Computed values

binary-encounter-Bethe (BEB) theory on G0W0 levels//ωB97X-D3(BJ) predicts that gaseous GaMe3(PH3) (name: trimethyl(phosphine)gallium) (remark: not checked against measurements) has a total electron-impact ionization cross section at 10 eV of 0.227 Å², a total electron-impact ionization cross section at 12 eV of 1.02 Å², a total electron-impact ionization cross section at 15 eV of 3.06 Å², a total electron-impact ionization cross section at 20 eV of 7.55 Å², a total electron-impact ionization cross section at 30 eV of 13.5 Å² and a total electron-impact ionization cross section at 50 eV of 17.9 Å².
binary-encounter-Bethe (BEB) theory on G0W0 levels//ωB97X-D3(BJ) predicts that gaseous GeMe3(dmae) (name: (2-dimethylaminoethoxy)trimethylgermane) (remark: not checked against measurements) has a total electron-impact ionization cross section at 10 eV of 0.259 Å², a total electron-impact ionization cross section at 12 eV of 1.23 Å², a total electron-impact ionization cross section at 15 eV of 3.90 Å², a total electron-impact ionization cross section at 20 eV of 10.5 Å², a total electron-impact ionization cross section at 30 eV of 20.1 Å² and a total electron-impact ionization cross section at 50 eV of 27.8 Å².
binary-encounter-Bethe (BEB) theory on G0W0 levels//ωB97X-D3(BJ) predicts that gaseous Ni(C2H4)(CO)2 (name: dicarbonyl(ethylene)nickel) (remark: not checked against measurements) has a total electron-impact ionization cross section at 10 eV of 0.432 Å², a total electron-impact ionization cross section at 12 eV of 1.04 Å², a total electron-impact ionization cross section at 15 eV of 2.08 Å², a total electron-impact ionization cross section at 20 eV of 4.78 Å², a total electron-impact ionization cross section at 30 eV of 9.43 Å² and a total electron-impact ionization cross section at 50 eV of 13.8 Å².
binary-encounter-Bethe (BEB) theory on G0W0 levels//ωB97X-D3(BJ) predicts that gaseous InCp3 (name: tris(cyclopentadienyl)indium) (remark: not checked against measurements) has a total electron-impact ionization cross section at 10 eV of 1.83 Å², a total electron-impact ionization cross section at 12 eV of 4.17 Å², a total electron-impact ionization cross section at 15 eV of 8.93 Å², a total electron-impact ionization cross section at 20 eV of 17.6 Å², a total electron-impact ionization cross section at 30 eV of 30.1 Å² and a total electron-impact ionization cross section at 50 eV of 40.1 Å².
binary-encounter-Bethe (BEB) theory on G0W0 levels//ωB97X-D3(BJ) predicts that gaseous TaO(OH)2 (name: dihydroxooxotantalum) (remark: not checked against measurements) has a total electron-impact ionization cross section at 10 eV of 0.211 Å², a total electron-impact ionization cross section at 12 eV of 0.475 Å², a total electron-impact ionization cross section at 15 eV of 1.69 Å², a total electron-impact ionization cross section at 20 eV of 3.86 Å², a total electron-impact ionization cross section at 30 eV of 6.86 Å² and a total electron-impact ionization cross section at 50 eV of 9.52 Å².
binary-encounter-Bethe (BEB) theory on G0W0 levels//ωB97X-D3(BJ) gives gaseous SnMe3(CH2Ph) (name: (benzyl)trimethyltin) (remark: not checked against measurements) a total electron-impact ionization cross section at 10 eV of 0.573 Å², a total electron-impact ionization cross section at 12 eV of 2.13 Å², a total electron-impact ionization cross section at 15 eV of 5.63 Å², a total electron-impact ionization cross section at 20 eV of 12.9 Å², a total electron-impact ionization cross section at 30 eV of 23.0 Å² and a total electron-impact ionization cross section at 50 eV of 30.4 Å².
binary-encounter-Bethe (BEB) theory on G0W0 levels//ωB97X-D3(BJ) gives gaseous Ru(PF3)3 (name: tris(trifluorophosphine)ruthenium) (remark: not checked against measurements; a ground state's spin is unsure) a total electron-impact ionization cross section at 10 eV of 0.418 Å², a total electron-impact ionization cross section at 12 eV of 1.25 Å², a total electron-impact ionization cross section at 15 eV of 2.63 Å², a total electron-impact ionization cross section at 20 eV of 5.96 Å², a total electron-impact ionization cross section at 30 eV of 13.1 Å² and a total electron-impact ionization cross section at 50 eV of 20.2 Å².
binary-encounter-Bethe (BEB) theory on G0W0 levels//ωB97X-D3(BJ) gives gaseous Sn(OH)2 (name: dihydroxotin) (remark: not checked against measurements) a total electron-impact ionization cross section at 10 eV of 0.00990 Å², a total electron-impact ionization cross section at 12 eV of 0.357 Å², a total electron-impact ionization cross section at 15 eV of 1.42 Å², a total electron-impact ionization cross section at 20 eV of 3.21 Å², a total electron-impact ionization cross section at 30 eV of 5.61 Å² and a total electron-impact ionization cross section at 50 eV of 7.62 Å².
binary-encounter-Bethe (BEB) theory on Hartree-Fock orbitals with an ωB97M-V threshold gives gaseous As(NH2)(OtBu)2 (name: aminobis(tert-butoxy)arsine) (remark: not checked against measurements) a total electron-impact ionization cross section at 10 eV of 0.202 Å², a total electron-impact ionization cross section at 12 eV of 0.635 Å², a total electron-impact ionization cross section at 15 eV of 2.60 Å², a total electron-impact ionization cross section at 20 eV of 8.63 Å², a total electron-impact ionization cross section at 30 eV of 18.3 Å² and a total electron-impact ionization cross section at 50 eV of 26.8 Å².
binary-encounter-Bethe (BEB) theory on G0W0 levels//ωB97X-D3(BJ) predicts that gaseous TeMe(SH) (name: methyl(sulfanyl)tellurium) (remark: not checked against measurements) has a total electron-impact ionization cross section at 10 eV of 0.679 Å², a total electron-impact ionization cross section at 12 eV of 1.82 Å², a total electron-impact ionization cross section at 15 eV of 3.86 Å², a total electron-impact ionization cross section at 20 eV of 7.10 Å², a total electron-impact ionization cross section at 30 eV of 11.0 Å² and a total electron-impact ionization cross section at 50 eV of 13.3 Å².